According to rev-vdW-DF2, the reaction Al(CH3)3* + ScBr3* → Al(CH3)3Br* + ScBr2* on Al/Sc-terminated Al3Sc(111) (remark: the saddle is only one stage's, and another may be higher; DFT didn't follow the whole path) has a TS Sc···Br distance (bond cleavage) of 2.75 Å, an Al-Br bond length in the transition state (forming bond) of 3.45 Å, a magnitude of the imaginary vibrational wavenumber at the saddle point, slab kept rigid of 39 cm-1, a net Bader charge on the adsorbate in the activated complex of -0.62 e and a ZPE difference between transition state and initial state of 0.01 eV.